- MnCd₃Te₄ (space group P-43m): DFT-r2SCAN (remark: not the ground state) net magnetic moment 0.6 μB/atom
- MnRh (space group Pm-3m), biaxially strained by +0.8% in the (110) plane: r²SCAN+rVV10 net magnetic moment 2.1 μB/atom
- YMn₂Zn (space group R3m): optB86b-vdW net magnetic moment 0.0 μB/atom
- CoRhFeGa (space group Pmmm): DFT-PBEsol net magnetic moment 1.1 μB/atom
- BaSrCaRuO6 (space group I-4): PBEsol+SOC net magnetic moment 0.2 μB/atom
- ordered WVS₀.₅Se₃.₅ (space group P3m1): TASK net magnetic moment 0.2 μB/atom
- CrTaAs2 (space group P-3m1): optPBE-vdW net magnetic moment 0.0 μB/atom
- Ba₂IrNiO₆ (space group Fm-3m), biaxially strained by +2% in the (001) plane: DFT-PBEsol (remark: doubtful: two programs disagree under PBEsol) net magnetic moment 0.5 μB/atom